Computed values

| Compound | Space group | System | Method | Remark | Result |
|---|---|---|---|---|---|
| IrF$_3$ | R-3c | - | r2SCAN | - | mean polar LO phonon energy 73 meV |
| InGeS$_3$ | C2/m | - | r²SCAN+rVV10 | - | vibrational Helmholtz free energy at 50 K 38 meV atom⁻¹; vibrational Helmholtz free energy at 100 K 34 meV atom⁻¹; vibrational Helmholtz free energy at 200 K 16 meV atom⁻¹; vibrational Helmholtz free energy at 298 K -11 meV atom⁻¹; vibrational Helmholtz free energy at 600 K -137 meV atom⁻¹; vibrational Helmholtz free energy at 1000 K -362 meV atom⁻¹ |
| Mg$_2$Co$_3$O$_8$ | P6$_3$mc | for T = 600 K | r²SCAN+U | - | 50% quantile of the κ$_L$-weighted phonon frequency distribution 90 1/cm; 90% quantile of the κ$_L$-weighted phonon frequency distribution 213 1/cm |
| Mg$_3$ReH$_7$ | P6$_3$/mmc | - | r2SCAN | has imaginary modes | high-frequency dielectric constant 4.54; optical refractive index 2.13; linear birefringence 0.070; sub-bandgap reflectance 0.130; electronic polarizability volume 13.7 Å³ per formula unit; highest polar LO phonon frequency 1805 1/cm |